At the r2SCAN+rVV10//rev-vdW-DF2 level, the reaction CHC(O)NC* → CNCO* + CH* on Ru(10-15) (remark: not checked against measurements) shows a reaction energy (each species adsorbed separately) of -0.43 eV.
According to optB88-vdW//rev-vdW-DF2, the reaction HCHO* → HCO* + H* on Ir(111) precovered with 3.9 CH per nm² (1.03 nm² cell) (remark: not checked against measurements) has a reaction energy (each species adsorbed separately) of -0.53 eV.
According to rev-vdW-DF2, the elementary step cyclo[C(CH2CH3)CH2CH2CH2CH2CH2]* → cyclo[C(CH2CH3)CH2CH2CH2CH2CH]* + H* on the Mo(111) surface (remark: not checked against measurements) has a reaction energy (each species adsorbed separately) of -0.51 eV.
At the optB88-vdW//r2SCAN+rVV10 level, the reaction Hf(NMe2)4 → C8H23HfN4* + H* (by C-H scission; Hf(NMe2)4 = tetrakis(dimethylamido)hafnium) at a full inhibitor layer of trimethoxy(phenyl)silane (bound by SiPh(OMe)3 → SiC9H13O3* + ½ H2; 1.3 per nm²) on clean (110) facet of W (in-plane cell area 1.48 nm²) (remark: not checked against measurements; other bonds change too) shows a reaction energy (from the separated reactants to the adsorbed products) of -1.54 eV.